Calculated properties

Crystal & Space group & System & Method & Remark & Result \\
\hline
initially bare Ge(100), with buckled dimers (p(2×2)), then modified (added F: 9.4 per nm²) & - & recoil ejection of GeF from the surface, kick along the outward normal to the group GeF as a whole, which has 2 Ge-Ge and 2 Ge-F bonds to the surface and whose Ge lies 1.73 Å below the highest atom, 1.28 nm² cell at 0 K, one trajectory after a recoil of 5.927 eV & r2SCAN molecular dynamics & - & vertical displacement of GeF at 150.38 fs 3.54 Å; vertical displacement of GeF at 179.8 fs 4.03 Å; vertical displacement of GeF at 212.49 fs 4.53 Å \\
ZrO2 & P42/nmc & tetragonal structure, uniaxial tension along [110], other stresses relaxed & HSE06 on r2SCAN geometries & the same calculation in r2SCAN missed its lab check; in r2SCAN an instability sets in before the peak & estimated ideal tensile strength σ_ideal at the r2SCAN peak-stress strain 104.7 GPa \\
corundum (Al2O3) & - & nearest-neighbor Hf_{Al}–C_{Al} pair, charge +1, spin 1/2, about C3 symmetry, nucleus: Al with 6 O at 1.82 to 2.14 Å, 3.19 Å from the atom with the most spin, mean of 3 alike & r2SCAN on HSE06 geometries & this charge is never the stable one; the isotropic part lacks core polarization & isotropic component of the aluminum-27 hyperfine interaction 13.1 MHz; ²⁷Al anisotropic hyperfine constant b (A∥ = a + 2b) 1.38 MHz \\
α-cristobalite SiO2(101) with 4.9 single silanols per nm² & - & gain peak (mostly the bend of OH bonded to C and Hf) in the infrared difference spectrum (after less before, reacting groups only, field normal to the surface, 20 cm-1 line width) of the step O-HfCl3* + glycol → O-HfCl2(OCH2CH2OH)* + HCl (earlier: HfCl4 binds at O-H and loses Cl as HCl), 1.6 nm² cell & r2SCAN+rVV10 & such values missed their lab check in r2SCAN+rVV10; the product may have lower forms & vibrational frequency in the harmonic approximation 1195 cm-1 \\
IrAl & Pm-3m & Mn migration by the vacancy mechanism, on Ir's site, paired with a vacancy of Ir & RPBE on r2SCAN geometries & the same calculation in r2SCAN missed its lab check; may not be converged with the cell's size; an upper bound & activation energy for diffusion with a frozen-in vacancy concentration 4.46 eV \\
Al7BN8 & Cm & Fe on Al's site, an ordered alloy, on the 4b site with 4 N neighbours at a mean 1.90 Å & r2SCAN with HSE06 band edges & a further charge may be stable; this method missed its lab check & highest stable charge state 3 e \\
hydroxylated m-HfO2(001) (7.6 μ-OH per nm²) & - & band of the antisymmetric Hf-O stretch of O bonded to two Hf and Mo (mixed with the skeletal bend at Mo bonded to Cl and five O; skeletal bend at Hf bonded to seven O; one mode per cell) at the reacting site after the step O-H* + MoO2Cl2 → O-MoO2Cl* + HCl, cell area 1.1 nm² & r2SCAN+rVV10 & such values missed their lab check in r2SCAN+rVV10; the product may have lower forms; less sure, as it couples to atoms that were held & vibrational frequency in the harmonic approximation 656 cm-1; harmonic wavenumber ν̃ of the deuterated analogue (D instead of H) 666 cm-1 \\
interphase-boundary diffusion of Cl along coincidence-matched Cu(111)/β-Si3N4(0001) & - & 9:1 supercell match, relative rotation 0°, with the strain (-0.3% and -0.3%) applied to Si3N4 & r²SCAN & this method missed its lab check; an idealized interface & E_a along [-101], with any defect formation energy included 1.61 eV; E_a along [1-21], with any defect formation energy included 1.61 eV \\
near-interface Si vacancy bearing 4 H atoms in the Si4O5N2/Si(001) stack & - & 1.0 Å deep in Si, measured from interface 1 & TASK & one site in one model; one charge is only metastable; the same calculation in HSE06 missed its lab check & Fermi energy relative to the Si VBM at which charge states +2 and 0 are equally stable -0.69 eV \\
gaseous B(OEt) & - & name: ethoxoboron & binary-encounter-Bethe (BEB) theory on G0W0 levels//ωB97X-D3(BJ) & this method missed its lab check & total electron-impact ionization cross section at the peak 8.96 Å² \\
a-Ga-Zn-O (cation ratio Ga:Zn = 2:1) & - & Ga atom (neighbours O at 1.82, 1.84 and 1.91 Å; H at 1.60 Å; nearest metal Ga at 2.68 Å; 1.6 Å from the defect) at an O vacancy with two H 3.4 and 5.8 Å away (charge +2; as one H on metal and a hydroxyl; the missing O was bonded to 2 Ga and 1 Zn; the metals nearest to the vacant site are Ga at 1.7 Å, Ga at 2.0 Å, Zn at 2.2 Å, Ga at 3.3 Å and Zn at 3.4 Å) & LAK on r2SCAN geometries & such values missed their lab check; a learned potential made the glass; includes a lasting rearrangement of the glass & NQCC C_Q for Ga-71 20.9 MHz; EFG asymmetry parameter η 0.57 \\
gas-phase dissociation of the loosely bound SiH2(PH3)⁻ complex into SiH(PH3)⁻ and H & - & - & ωB97M-V//ωB97X-D3(BJ) & not checked against measurements & reaction energy for dissociation at 0 K 2.78 eV \\
ordered Hf0.5Zr0.5O2 & Pc & nearest-neighbor H_{i}–Y_{Zr} pair, ordered alloy, lowest-energy configuration for each charge state & r²SCAN & not checked against measurements & relaxation volume in charge state 0 7.5 Å^3; rate of change of formation energy with (001) in-plane biaxial tensile strain at charge 0 -122 meV/%; strain derivative of the defect formation energy under uniaxial tension along [100], charge state 0 -34 meV/% \\
Ti(OiPr)4 adsorbed on bare Si0.5Ge0.5(100), with buckled dimers (p(2×2)) & - & not dissociated, surface concentration 0.41E14 cm-2 & r2SCAN+rVV10 & this method missed its lab check; one random arrangement of the alloy & adsorption energy (negative if bound) -2.73 eV \\
β-Si3N4(0001) bearing 6.0 OH and 6.0 NH per nm², following the adsorption of 5.3 HCl per nm² & - & removal of one surface atom as NH3(g), 1.50 nm² surface cell & RPBE//r2SCAN+rVV10 & not checked against measurements; a rebuilt layer, which a real surface needn't reach; an upper bound; the starting surface has a lower form & E_removal (easiest site found, any ligands from the surface) 1.70 eV \\
amorphous multicomponent oxide with In, Ga and Zn cations in a mole ratio of 2:1:1 & - & O atom (bonded to 3 In; to 4 In without the defect; 3.82 Å from the defect) at interstitial H (charge +1; as a hydroxyl; nearest metals Zn at 2.6 Å, In at 2.7 Å, In at 3.0 Å, In at 3.0 Å and In at 3.0 Å) & r²SCAN & not checked against measurements; a learned potential made the glass; includes a lasting rearrangement of the glass; without the cell's charged background, about 0.2 eV higher per unit of positive charge; with the core hole its sign may differ & initial-state O 1s core-level shift (CLS) from the mean O binding energy in the defect-free film -0.45 eV; ΔE_B(O 1s, initial state) with respect to the same site in the defect-free cell -0.46 eV \\